DFT results

With ωB97M-V//r2SCAN+rVV10, we obtain for the reaction O-Ga(NMe2)2* + H2O → O-Ga(NMe2)(OH)* + HNMe2 (co-reactant's ligand exchange; following O-H* + Ga(NMe2)3 → O-Ga(NMe2)2* + HNMe2; the grafted Ga is bonded to one O and one OH of the surface) on OH-terminated amorphous InGaZnO$_{4}$ (6.9 OH/nm²) (1.16 nm² slab cell) (remark: not checked against measurements; one patch of a glass that a learned potential made) a binding energy before reaction (negative if bound) of -0.63 eV, an overall reaction energy, from separated reactants to separated products of -0.36 eV, an energy of the adsorbed products relative to the separated reactants, before desorption of -0.48 eV and an E$_{des}$ of the gaseous product of 0.12 eV.